Simulation summary

1. ThZn$_{11}$ (I4$_{1}$/amd): DFT (r2SCAN) V/N 15.6 A^3/atom
2. gamma-Mg$_{17}$Al$_{12}$: DFT (r2SCAN) V/N 19.6 A^3/atom
3. orthorhombic perovskite YGaO$_{3}$: r2SCAN+rVV10 V/N 10.9 A^3/atom
4. Sr₂RhHfO₆ (C2/m, monoclinic): DFT (r2SCAN) V/N 12.8 A^3/atom
5. Ti$_{4}$NbBi$_{4}$ (I4/m): DFT (r2SCAN) V/N 23.4 A^3/atom
6. SmNbN$_{2}$ (Pnma): DFT (r2SCAN) V/N 13.2 A^3/atom
7. RbNbSBr4 (P4/n): DFT (r2SCAN) V/N 36.6 A^3/atom
8. InRuO4 (P21/c): DFT (r2SCAN) V/N 11.7 A^3/atom
9. Hf3NbB4 (Amm2): DFT (r2SCAN) V/N 12.5 A^3/atom
10. Zr$_{9}$Cu$_{2}$Bi$_{6}$ (P312), spin-unpolarized: r2SCAN+rVV10 V/N 22.6 A^3/atom
11. Cu2ZnSnTe3Se (Cm): hybrid DFT (HSE06) V/N 27.5 A^3/atom
12. Cu$_{2}$SiTe$_{3}$ (Cc): DFT (r2SCAN) V/N 26.0 A^3/atom